## Bi2O3 (bismuth oxide) in P21/c, #14
DFT-r2SCAN results
strongest infrared line: 296 cm-1
strongest infrared line's intensity: 524 km/mol
total infrared intensity: 5215 km/mol
highest polar longitudinal frequency: 614 cm-1

## AgGaSnSe4 in I-4, #82
r2SCAN+rVV10 and r2SCAN results
strongest infrared line: 227 cm-1
strongest infrared line's intensity: 388 km/mol
total infrared intensity: 1077 km/mol
highest polar longitudinal frequency: 261 cm-1

## YInSe2 in R3m, #160
r2SCAN+rVV10 and r2SCAN results
strongest infrared line: 149 cm-1
strongest infrared line's intensity: 798 km/mol
total infrared intensity: 1433 km/mol
highest polar longitudinal frequency: 232 cm-1

## BaB4O7 (barium tetraborate) in Pmn21, #31
DFT-r2SCAN results
strongest infrared line: 748 cm-1
strongest infrared line's intensity: 1696 km/mol
total infrared intensity: 12443 km/mol
highest polar longitudinal frequency: 1346 cm-1

## MnPO4·H2O in C2/c
r2SCAN+U and HSE06 results
strongest infrared line: 3314 cm-1
strongest infrared line's intensity: 2600 km/mol
total infrared intensity: 10501 km/mol
highest polar longitudinal frequency: 3382 cm-1

## Na2Zn2Si2O7 in Ama2, #40
DFT-r2SCAN results
strongest infrared line: 966 cm-1
strongest infrared line's intensity: 832 km/mol
total infrared intensity: 6886 km/mol
highest polar longitudinal frequency: 1046 cm-1

## brannerite-type MgV2O6 in C2/m
DFT-r2SCAN results
strongest infrared line: 536 cm-1
strongest infrared line's intensity: 4733 km/mol
total infrared intensity: 10915 km/mol
highest polar longitudinal frequency: 1014 cm-1

## C2H5KN3O3PS2 in P-1, #2
r2SCAN+rVV10 and r2SCAN results
strongest infrared line: 3131 cm-1
strongest infrared line's intensity: 3050 km/mol
total infrared intensity: 16936 km/mol
highest polar longitudinal frequency: 3500 cm-1

## ZnAl2Te3Se in P1
r2SCAN+rVV10 and r2SCAN results
strongest infrared line: 282 cm-1
strongest infrared line's intensity: 460 km/mol
total infrared intensity: 1887 km/mol
highest polar longitudinal frequency: 361 cm-1

## SnV3O9 in Cc, #9
r2SCAN+U and HSE06 results
strongest infrared line: 856 cm-1
strongest infrared line's intensity: 2678 km/mol
total infrared intensity: 17638 km/mol
highest polar longitudinal frequency: 1021 cm-1

## K3GdSi2O7 in P63/mcm, #193
r2SCAN and HSE06 results
strongest infrared line: 932 cm-1
strongest infrared line's intensity: 2217 km/mol
total infrared intensity: 8510 km/mol
highest polar longitudinal frequency: 1039 cm-1

## KPrP4O12 in P21, #4
DFT-r2SCAN results
strongest infrared line: 897 cm-1
strongest infrared line's intensity: 1461 km/mol
total infrared intensity: 13318 km/mol
highest polar longitudinal frequency: 1328 cm-1

## TlBiSe2 (thallium bismuth selenide) in R-3m, #166
r2SCAN+rVV10 and r2SCAN results
strongest infrared line: 65 cm-1
strongest infrared line's intensity: 1545 km/mol
total infrared intensity: 2008 km/mol
highest polar longitudinal frequency: 160 cm-1

## Li3Al(BO3)2 in P-1, #2
DFT-r2SCAN results
strongest infrared line: 1367 cm-1
strongest infrared line's intensity: 1434 km/mol
total infrared intensity: 8105 km/mol
highest polar longitudinal frequency: 1491 cm-1

## YAg2BiS4 in P2/m, #10
DFT-r2SCAN results
strongest infrared line: 133 cm-1
strongest infrared line's intensity: 1239 km/mol
total infrared intensity: 4698 km/mol
highest polar longitudinal frequency: 272 cm-1

## TlV3O8 in P21/m, #11
DFT-r2SCAN results
strongest infrared line: 493 cm-1
strongest infrared line's intensity: 2418 km/mol
total infrared intensity: 13762 km/mol
highest polar longitudinal frequency: 1059 cm-1

## MgNb4O10 in P1, #1
DFT-r2SCAN results
strongest infrared line: 552 cm-1
strongest infrared line's intensity: 2711 km/mol
total infrared intensity: 26696 km/mol
highest polar longitudinal frequency: 875 cm-1

## Na2TiF6 (sodium hexafluorotitanate) in P321, #150
DFT-r2SCAN results
strongest infrared line: 554 cm-1
strongest infrared line's intensity: 1320 km/mol
total infrared intensity: 2727 km/mol
highest polar longitudinal frequency: 679 cm-1

## Cs2WBr6 (cesium hexabromotungstate(IV)) in Fm-3m, #225
r2SCAN+U+rVV10 and HSE06 results
strongest infrared line: 209 cm-1
strongest infrared line's intensity: 438 km/mol
total infrared intensity: 578 km/mol
highest polar longitudinal frequency: 225 cm-1

## BiCrO3 (bismuth chromite) in C2/c, #15
r2SCAN+U and HSE06 results
strongest infrared line: 394 cm-1
strongest infrared line's intensity: 769 km/mol
total infrared intensity: 5193 km/mol
highest polar longitudinal frequency: 677 cm-1

## Ag8SF6 in R-3, #148
DFT-r2SCAN results
strongest infrared line: 344 cm-1
strongest infrared line's intensity: 496 km/mol
total infrared intensity: 2351 km/mol
highest polar longitudinal frequency: 375 cm-1

## Bi2Te3 (bismuth telluride) in R3m, #160
r2SCAN+rVV10 and r2SCAN results
strongest infrared line: 77 cm-1
strongest infrared line's intensity: 1109 km/mol
total infrared intensity: 1546 km/mol
highest polar longitudinal frequency: 147 cm-1

## La4Mn5Si4O22 in C2/m
r2SCAN+U and PBEsol+U results
strongest infrared line: 458 cm-1
strongest infrared line's intensity: 5365 km/mol
total infrared intensity: 30746 km/mol
highest polar longitudinal frequency: 1126 cm-1

## LaTi3O7 in P21/m, #11
r2SCAN+U and HSE06 results
strongest infrared line: 397 cm-1
strongest infrared line's intensity: 2216 km/mol
total infrared intensity: 17417 km/mol
highest polar longitudinal frequency: 836 cm-1

## MgTi2O5 (magnesium dititanate) in C2/c, #15
DFT-r2SCAN results
strongest infrared line: 383 cm-1
strongest infrared line's intensity: 1789 km/mol
total infrared intensity: 12280 km/mol
highest polar longitudinal frequency: 891 cm-1

## Fe2Cr(PO4)3 in R-3c, #167
r2SCAN+U and HSE06 results
strongest infrared line: 894 cm-1
strongest infrared line's intensity: 4655 km/mol
total infrared intensity: 20151 km/mol
highest polar longitudinal frequency: 1291 cm-1

## InAsO3 in R3m, #160
DFT-r2SCAN results
strongest infrared line: 610 cm-1
strongest infrared line's intensity: 1602 km/mol
total infrared intensity: 2922 km/mol
highest polar longitudinal frequency: 759 cm-1

## ScCrS3 in R-3, #148
r2SCAN and HSE06 results
strongest infrared line: 302 cm-1
strongest infrared line's intensity: 1111 km/mol
total infrared intensity: 3552 km/mol
highest polar longitudinal frequency: 405 cm-1

## Tl5Nb2S4Br9 in Immm, #71
r2SCAN+rVV10 and r2SCAN results
strongest infrared line: 56 cm-1
strongest infrared line's intensity: 202 km/mol
total infrared intensity: 1509 km/mol
highest polar longitudinal frequency: 579 cm-1

## Ba3Zr2O7 in I4/mmm
DFT-r2SCAN results
strongest infrared line: 211 cm-1
strongest infrared line's intensity: 3641 km/mol
total infrared intensity: 14294 km/mol
highest polar longitudinal frequency: 678 cm-1

## OsSbTe in P21/c
DFT-r2SCAN results
strongest infrared line: 190 cm-1
strongest infrared line's intensity: 284 km/mol
total infrared intensity: 1142 km/mol
highest polar longitudinal frequency: 249 cm-1

## BaAl4S7 in Pmn21, #31
DFT-r2SCAN results
strongest infrared line: 424 cm-1
strongest infrared line's intensity: 746 km/mol
total infrared intensity: 5422 km/mol
highest polar longitudinal frequency: 554 cm-1